SCAN+rVV10 gives Ta$_{Cu}$ in SnCu$_{3}$ (#194) (1 of 18 replaced) (remark: doubtful: the cell isn't fully relaxed) a N(E) within ~0.4 eV of E$_{F}$ of 0.309 states/eV per atom.

rVV10 predicts that neutral v$_{Fe}$ in Al$_{3}$Ir$_{4}$Fe (#123) (cell size N$_{atoms}$ = 32) has a N(E) within ~0.4 eV of E$_{F}$ of 0.325 states/eV per atom, a spin polarisation of the electronic states near the Fermi level of -16.10 %, a net spin magnetization integrated over the cell of 12.53 μB and a maximum site-projected spin moment of 3.177 μB.

optB88-vdW predicts that neutral v$_{Ta}$ (next to 1 Mo and 7 W) in MoW$_{5}$Ta$_{6}$ (#71) (cell size N$_{atoms}$ = 24) has a N(E) within ~0.4 eV of E$_{F}$ of 0.831 states/eV per atom.

r2SCAN predicts that neutral v$_{Y}$ in ZnAuYLa (#99) (cell size N$_{atoms}$ = 32) has a N(E) within ~0.4 eV of E$_{F}$ of 0.752 states/eV per atom.